Ag2CuIn [P3m1]; PW91 (remark: doubtful: it includes the strain energy of another functional's geometry); enthalpy of formation 0.14 eV/atom
TaPtS4 [P2/m]; MACE-MPA-0 (machine-learned potential) (remark: doubtful: it includes the strain energy of another functional's geometry); enthalpy of formation -0.57 eV/atom